{"formula": "gas-phase dissociation HfMeCl → HfCl + CH3", "xc": "CCSD(T)//ωB97X-D3(BJ)", "remark": "not checked against measurements; spin-contaminated", "BDE(0 K) [eV]": 2.99}
{"formula": "reaction Sc(C2H5)Cp2* → ScCp2* + C2H5* on Al/Sc-terminated Al3Sc(111)", "xc": "RPBE//rev-vdW-DF2", "remark": "this method puts whole depositions too far uphill", "reaction energy E_rxn, non-interacting separate adsorbates [eV]": -0.44}
{"formula": "a-SiO2 (4.1 OH/nm²)", "case": "reaction [C2H2N3]* + HfCl4 → Cl* + [C2H2N3]HfCl3 at a full inhibitor layer of 1,2,4-triazole (bound by triazole + OH* → C2H2N3* + H2O; 3.4 per nm²), 1.45 nm² cell", "xc": "HSE06-D3(BJ)//r2SCAN+rVV10", "remark": "not checked against measurements; an unconfirmed saddle; one patch of a glass that a learned potential made; the slab has a lower form", "apparent barrier (transition state vs. separated reactants) [eV]": 0.24, "activation energy Ea referenced to the adsorbed state [eV]": 1.80}
{"formula": "4H-SiC", "case": "N in an interstitial position, net spin 1 μB at charge 0 and 0 μB at charge -1, in a metastable form at charge 0", "xc": "r²SCAN", "remark": "such values missed their lab check", "E_rel (q = 0, from the q = -1 geometry) [eV]": 1.03, "S (q = 0, from the q = -1 geometry)": 25, "effective mode energy in charge state 0, one-dimensional 0/-1 configuration coordinate [meV]": 39, "E_rel (q = -1, from the q = 0 geometry) [eV]": 1.35, "S (q = -1, from the q = 0 geometry)": 23, "effective mode energy in charge state -1, one-dimensional 0/-1 configuration coordinate [meV]": 57}
{"formula": "diamond cubic Si", "sg": "Fd-3m", "case": "In on Si's site next to a vacancy of Si, charge 0, spin 1/2, about C2h symmetry, nucleus: Si with 3 Si at 2.34 to 2.39 Å and 1 In at 2.86 Å, 3.81 Å from the atom with the most spin, mean of 4 alike", "xc": "HSE", "remark": "sensitive to the k-mesh", "spin-up minus spin-down electron count in the atom's Voronoi cell [electrons]": 0.054, "s-projected spin magnetization within the atom's PAW sphere [electrons]": 0.005, "integrated p spin density inside the atomic PAW sphere [electrons]": 0.020}
{"formula": "single Ru adatom on the Cu_0.75Zr_0.25 top layer of Cu(111)", "xc": "transition-state theory on r2SCAN+rVV10", "remark": "not checked against measurements; the adatom is metastable, as it's lower once it enters or rearranges the surface; the added element's arrangement is assumed", "hopping rate per path in the easiest direction at 25 °C [s⁻¹]": 2.6e+06, "hopping rate per path in the easiest direction at 100 °C [s⁻¹]": 4e+07, "hopping rate per path in the easiest direction at 250 °C [s⁻¹]": 9e+08, "hopping rate per path in the easiest direction at 400 °C [s⁻¹]": 5e+09}
{"formula": "reaction Ru(Me-amd)2(CO)2* → Ru(Me-amd)2(CO)* + CO* on Ru(0001) precovered with 10.1 H per nm²", "case": "1.59 nm² cell, Me-amd: N,N'-dimethylacetamidinate", "xc": "harmonic transition-state theory on RPBE//rev-vdW-DF2", "remark": "the search may have missed a lower arrangement of the layer; any barrier to entering the layer is left out; may be too fast, as any rise to the separated fragments isn't counted", "log₁₀ of the reaction probability per gas-surface collision at 300 °C, without blocking by the layer": -18.6}
{"formula": "bare monoclinic HfO2(-111)", "case": "band of the rock of CH3 bonded to N (mixed with the antisymmetric N-C stretch of CH3 bonded to N; skeletal bend at Hf bonded to N and six O; the 3rd highest in wavenumber of 3 such; one mode per cell) at the reacting site after the step SiMe3(NMe2) → SiMe3* + NMe2*, 1.3 nm² cell", "xc": "GGA-PBEsol", "remark": "not checked against measurements; the product may have lower forms", "out-of-plane IR intensity per cell [km/mol]": 0.3}
{"formula": "isolated In⁰–Hf⁰ atom pair", "case": "lowest electronic state found, head-on collision, by centre-of-mass energy", "xc": "scalar-relativistic PBE0", "remark": "not checked against measurements; lacks spin-orbit coupling, which matters here", "turning-point distance for a collision energy of 1 eV [angstrom]": 2.195, "turning-point distance for a collision energy of 3 eV [angstrom]": 2.050, "turning-point distance for a collision energy of 10 eV [angstrom]": 1.803, "turning-point distance for a collision energy of 30 eV [angstrom]": 1.531, "turning-point distance for a collision energy of 100 eV [angstrom]": 1.226}
{"formula": "clean Mo(110) surface", "case": "one impact of a neutral 25 eV Ar atom, incident along the normal, on a line that passes 1.56 Å from Mo at the top and 1.68 Å from Mo at the top, slab at 0 K, depths below the host's highest atom, negative above it", "xc": "r2SCAN molecular dynamics", "remark": "one trajectory, not a mean", "rise in potential energy 1.2 fs into the simulation [eV]": -0.03, "rise in potential energy 7.1 fs into the simulation [eV]": 0.04, "rise in potential energy 13 fs into the simulation [eV]": 0.38, "rise in potential energy 19 fs into the simulation [eV]": 1.52, "rise in potential energy 25.3 fs into the simulation [eV]": 5.35, "rise in potential energy 32.8 fs into the simulation [eV]": 14.13}
{"formula": "Hf1 N1", "sg": "Fm-3m", "case": "Al randomly substituted for Hf, 2.9 per 100 lattice sites, or 6% of the Hf sites", "xc": "GGA-PBEsol", "density of states at the Fermi level [states/(eV atom)]": 0.30}
{"formula": "Mg1 O1", "case": "defect pair of a Na-for-Mg substitution and a Mg vacancy, in the lowest form on its migration path", "xc": "GGA-PBEsol", "remark": "the pair may not be bound; a rival form or path lies close; not checked against measurements", "relaxation volume for q = -3, EF at the VBM [Å³]": 12.9, "relaxation volume of the defect with charge -3, electron chemical potential at the CBM [Å³]": -16.3}